Calculated properties

Crystal	System	Functional	Remark	Result
Si(001)-(2×1)-H surface with the in-plane lattice strained +1.5% from its unstrained value	reaction GeH4(g) + H* → GeH3* + H2(g) (exchange with a surface group; the molecule's Ge atom gives one of its own H atoms to the leaving group, and takes the surface's) at a surface Si atom, 2.44 nm² cell	ωB97M-V//r2SCAN+rVV10 with a CCSD(T) cluster correction	not checked against measurements	adsorption energy of the reactant before it reacts (negative values mean binding) -0.27 eV; energy of reaction between isolated reactants and isolated products -0.30 eV; energy of reaction from isolated reactants to adsorbed products, before any product desorbs -0.33 eV; energy cost of desorbing the gaseous product from the surface 0.04 eV
amorphous SiO<sub>2</sub> with 4.1 OH groups per square nanometer	reaction O-SiPh(OMe)2* + H2O → O-SiPh(OH)(OMe)* + MeOH (co-reactant's ligand exchange; following O-H* + SiPh(OMe)3 → O-SiPh(OMe)2* + MeOH; the grafted Si is bonded to one O of the surface), 1.45 nm² cell	r2SCAN+rVV10	not checked against measurements; one patch of a glass that a learned potential made	adsorption energy of the reactant before it reacts (negative values mean binding) -0.65 eV; energy of reaction between isolated reactants and isolated products 0.17 eV; energy change from the separated reactants to the separated products, at the energetically preferred site found 0.08 eV; energy of reaction from isolated reactants to adsorbed products, before any product desorbs -0.19 eV; energy cost of desorbing the gaseous product from the surface 0.36 eV